Computed values

| Compound | Symmetry | Case | Method | Remark | Result |
|---|---|---|---|---|---|
| orthorhombic ordered Sn0.6Ge0.4 | #22 | Si-on-Sn substitution (Si_Sn) (site 2 of 3), 1 in 18 | r2SCAN | - | average DOS within approximately ±0.4 eV of the Fermi level 0.059 states/eV per atom |
| D019 WCo3 | - | Ag-on-W substitution (Ag_W), 1 in 6 | PBEsol | - | average DOS within approximately ±0.4 eV of the Fermi level 1.053 states/eV per atom; DOS spin polarization near EF -20.95 %; net magnetic moment of the simulation cell (spin only) 10.09 μB; largest local spin magnetic moment μ_spin 0.833 μB |
| tetragonal Sr2RuZnO6 | #87 | neutral O vacancy (V_O) (6-fold site), 40-atom cell | PBEsol | - | average DOS within approximately ±0.4 eV of the Fermi level 0.325 states/eV per atom; DOS spin polarization near EF 71.77 %; net magnetic moment of the simulation cell (spin only) 10 μB; largest local spin magnetic moment μ_spin 1.364 μB |
| tetragonal Ta3W2Ru | #123 | (101) surface, 12.1 Å film | PET-OMat-S (machine-learned potential) | - | γ_surf 3.17 J m-2 |
| UCd2O5 | C2/c | neutral U interstitial, 32-atom cell | PBEsol+SOC | doubtful: the moment doesn't fit the electron count, so bands are partly filled on this k-mesh | net magnetic moment of the simulation cell (spin only) 4.51 μB; largest local spin magnetic moment μ_spin 1.156 μB; magnitude of the largest atomic orbital magnetic moment 1.370 μB |
| trigonal LiTl2GaF6 | #164 | neutral Ga antisite on the Tl site (Ga_Tl), 30-atom cell | MN12-SX | - | calculated widest gap in the density of states around EF 4.951 eV; calculated E_gap (HOMO-LUMO) 4.951 eV |
| monoclinic ordered TaSe0.25S2.75 | #6 | - | r²SCAN+D3(BJ) | - | Ta–neighbour distance averaged over the 8 closest atoms 2.545 Å |
| trigonal lead borophosphate | #154 | - | PBEsol | - | formation energy per atom -2.20 eV per atom |
| cubic WMn2Ga | #225 | - | HSE06 | - | calculated Eg 0.00 eV |
| trigonal Sc2HfN3 | #164 | - | MN15-L | - | average DOS within approximately ±0.4 eV of the Fermi level 0.162 states/eV per atom |
| MoCo2Ni | I-4m2 | (100) surface, 5.3 Å film | EAM (force field) | - | γ_surf 1.96 J m-2 |
| triclinic Al2Si2S3O3 | #1 | - | r²SCAN+D4 | - | formation energy per atom -1.86 eV per atom |
| rhombohedral titanium trialuminide | #166 | neutral Ti vacancy (V_Ti), 36-atom cell, Ti-rich | HSE06 | doubtful: it includes the strain energy of another functional's geometry | E_form 2.64 eV |
| orthorhombic ZnAlNO | #29 | (100) surface, 8.2 Å film | PBEsol | - | γ_surf 1.61 J m-2 |
| Hf3Zn2 | P4/mmm | - | PET-MAD-S 1.6 (machine-learned potential) | without LO-TO splitting | highest-frequency Γ mode without LO–TO splitting 169 cm^-1 |
| rhombohedral IGZO | #160 | Sc-on-In substitution (Sc_In), 1 in 4 | r2SCAN | - | lattice parameter a 3.311 Å; unit-cell parameter c 25.76 Å; mean distance between the dopant and its 6 nearest neighbours 2.150 Å; relative change in volume per atom -0.690 % |